Calculated properties

Zr2TiC [P63/mmc], +1.6% biaxial strain in the (0001) plane by PET-OMat-S (machine-learned potential) => energy relative to the unstrained cell 7.840 meV/atom, mean in-plane stress, positive in tension 4.413 GPa